Calculated properties

crystal, system, method, remark, lower bound on the transition state's imaginary frequency [cm-1]
H-covered Si(001)-2×1 with rebonded SB steps, "reaction Si2H6(g) + H* → SiH3* + SiH4(g) (exchange with a surface group; the molecule's Si atom gives one of its own H atoms to the leaving group, and takes the surface's) at a surface Si atom that is rebonded to a step, surface cell area 4.73 nm²", r2SCAN+rVV10, -, 47
hydroxylated α-quartz SiO2(0001) surface with a geminal silanol density of 9.7 OH/nm², "etch step (*O)2SiF2 + HF(g) → (*O)SiF3 + *OH (HF breaking the Si-O back bond, with a neighbouring group of the surface as the proton's relay), surface unit cell of 1.44 nm²", r2SCAN+rVV10, the saddle covers only a later part of the step, 212
β-phase Si3N4(0001) with surface group densities of 6.0 nm⁻² (NH2) and 6.0 nm⁻² (NH), "reaction N-Hf(NMe2)3* + NH3 + NH3 → N-Hf(NH2)(NMe2)2* + HNMe2 + NH3 (co-reactant's ligand exchange; following N-H* + Hf(NMe2)4 → N-Hf(NMe2)3* + HNMe2; the grafted Hf is bonded to one NH and one NH2 of the surface), surface cell area 1.50 nm²", r2SCAN+rVV10, -, 1067
"Si0.5Ge0.5(100), with OH on each dimer's Si and H on its Ge, on alternate sides of the row", "etch step (*Ge)(*GeH)(*Si)Si(OH) + HF(g) + H2O(g) → (*GeH)(*Si)SiF(OH) + *GeH + H2O(g) (HF breaking the Si-Ge back bond, with H2O as the proton's relay), at the Si that starts bonded to O at 1.66, Si at 2.36, Ge at 2.39 and Ge at 2.47 Å, whose 2.39 Å bond breaks, 1.22 nm² cell", r2SCAN+rVV10, one random arrangement of the alloy, 903